B9C2N9 [R3m] by DFT (r2SCAN) -> density ρ 3.50 g cm⁻³, formation energy ΔE_cp relative to the most competing phases 95 meV per atom, crystal binding energy relative to isolated atoms 6.85 eV atom⁻¹
Ti2GaC [R-3m] by DFT-PBEsol -> density ρ 5.53 g cm⁻³, formation energy ΔE_cp relative to the most competing phases 31 meV per atom, DOS(E_F) 0.34 per eV per atom
Gd3Si2B2 [Immm] by DFT (r2SCAN) -> density ρ 7.30 g cm⁻³, formation energy ΔE_cp relative to the most competing phases 72 meV per atom, crystal binding energy relative to isolated atoms 5.51 eV atom⁻¹, DOS(E_F) 0.31 per eV per atom
CoNiPt [Imm2] by DFT (r2SCAN) -> density ρ 13.96 g cm⁻³, formation energy ΔE_cp relative to the most competing phases 25 meV per atom, crystal binding energy relative to isolated atoms 5.12 eV atom⁻¹, DOS(E_F) 0.69 per eV per atom
LiAg2AuSi2P4 [C2] by DFT (r2SCAN) -> density ρ 5.48 g cm⁻³, formation energy ΔE_cp relative to the most competing phases 27 meV per atom, crystal binding energy relative to isolated atoms 3.61 eV atom⁻¹
NbSeBr3 [P2/c] by r2SCAN+rVV10 -> density ρ 4.83 g cm⁻³, formation energy ΔE_cp relative to the most competing phases -2 meV per atom, crystal binding energy relative to isolated atoms 3.77 eV atom⁻¹
orthorhombic GeS by optB86b-vdW -> density ρ 4.26 g cm⁻³, formation energy ΔE_cp relative to the most competing phases 11 meV per atom [measured: density 4.2 g/cm³ (orthorhombic, B16 type)]
KSbTe [P21/m] by r2SCAN+rVV10 -> density ρ 4.23 g cm⁻³, formation energy ΔE_cp relative to the most competing phases 72 meV per atom, crystal binding energy relative to isolated atoms 2.73 eV atom⁻¹, DOS(E_F) 0.02 per eV per atom
ZnCoS2 [Pmc2_1] by r2SCAN+rVV10 -> density ρ 4.19 g cm⁻³, formation energy ΔE_cp relative to the most competing phases 26 meV per atom, crystal binding energy relative to isolated atoms 3.91 eV atom⁻¹
WC-type NbN [P-6m2] by DFT (r2SCAN) -> density ρ 8.17 g cm⁻³, formation energy ΔE_cp relative to the most competing phases 6 meV per atom, crystal binding energy relative to isolated atoms 6.94 eV atom⁻¹, DOS(E_F) 0.08 per eV per atom [measured: NbN (fcc, Fm-3m): density 8.4 g/cm³ (298 K); NbN (phase not stated): cohesive energy 7.51 eV per atom]
Hf2TiO3 [P-62m] by DFT (r2SCAN) -> density ρ 10.71 g cm⁻³, crystal binding energy relative to isolated atoms 7.10 eV atom⁻¹, DOS(E_F) 0.022 per eV per atom
BaY2Si2O8 [P3] by DFT (r2SCAN) -> density ρ 4.27 g cm⁻³, formation energy ΔE_cp relative to the most competing phases 120 meV per atom, crystal binding energy relative to isolated atoms 6.62 eV atom⁻¹
CaScO(BO3) [Pnma] by DFT (r2SCAN) -> density ρ 3.29 g cm⁻³, formation energy ΔE_cp relative to the most competing phases -11 meV per atom, crystal binding energy relative to isolated atoms 6.72 eV atom⁻¹
Zr2CN [I41/amd] by DFT (r2SCAN) -> density ρ 6.89 g cm⁻³, formation energy ΔE_cp relative to the most competing phases -11 meV per atom, crystal binding energy relative to isolated atoms 7.48 eV atom⁻¹, DOS(E_F) 0.22 per eV per atom
BaSr3Zn4Sn19 [R3m] by r2SCAN+rVV10 -> density ρ 5.97 g cm⁻³, formation energy ΔE_cp relative to the most competing phases 42 meV per atom, crystal binding energy relative to isolated atoms 3.25 eV atom⁻¹
Sc2Mo3GeB2 [I4cm] by DFT (r2SCAN) -> density ρ 6.91 g cm⁻³, crystal binding energy relative to isolated atoms 5.67 eV atom⁻¹, DOS(E_F) 0.128 per eV per atom
Hf2Ta2C2AsP [P-6m2] by DFT-PBEsol -> density ρ 12.41 g cm⁻³, formation energy ΔE_cp relative to the most competing phases 4 meV per atom, DOS(E_F) 0.128 per eV per atom
Rb3KGa4O8 [P2_12_12_1] by r2SCAN+rVV10 -> density ρ 4.61 g cm⁻³, formation energy ΔE_cp relative to the most competing phases 5 meV per atom, crystal binding energy relative to isolated atoms 4.43 eV atom⁻¹
SrCrF4 [I4/mcm] by r2SCAN+U -> density ρ 4.07 g cm⁻³, formation energy ΔE_cp relative to the most competing phases -6 meV per atom [measured: SrCrF4 (I-4c2): density 4.07 g/cm³ (X-ray density, X-ray diffraction)]
AlHO [Cmmm] by DFT (r2SCAN) -> density ρ 2.84 g cm⁻³, formation energy ΔE_cp relative to the most competing phases 98 meV per atom, crystal binding energy relative to isolated atoms 4.69 eV atom⁻¹
MgPdSn [Pnma] by DFT (r2SCAN) -> density ρ 7.06 g cm⁻³, formation energy ΔE_cp relative to the most competing phases 35 meV per atom, crystal binding energy relative to isolated atoms 3.53 eV atom⁻¹, DOS(E_F) 0.22 per eV per atom
SiO(SeO3) [P2_1/c] by r2SCAN+rVV10 -> density ρ 3.37 g cm⁻³, formation energy ΔE_cp relative to the most competing phases 73 meV per atom, crystal binding energy relative to isolated atoms 4.96 eV atom⁻¹
rock-salt LaTe [Fm-3m] by r2SCAN+rVV10 -> density ρ 6.56 g cm⁻³, formation energy ΔE_cp relative to the most competing phases -109 meV per atom, crystal binding energy relative to isolated atoms 5.21 eV atom⁻¹, DOS(E_F) 0.69 per eV per atom [measured: density 6.68 g/cm³ (cubic, theoretical density)]
ZrMoTe2S2 [P-3m1] by rev-vdW-DF2 -> density ρ 5.88 g cm⁻³, formation energy ΔE_cp relative to the most competing phases 12 meV per atom, DOS(E_F) 0.13 per eV per atom